## indium disilicate (In2Si2O7) (space group #12), biaxial ε∥ = -4.5%, (010) plane
DFT (PBEsol) results
theoretical band gap: 2.8 eV

## CrGaAl2 (space group #139)
BEEF-vdW results
theoretical band gap: 0.0 eV

## Y2NiGa (space group #123)
SG4 results
theoretical band gap: 0.0 eV

## MoPdB2 (space group #62)
r2SCAN meta-GGA results
theoretical band gap: 0.0 eV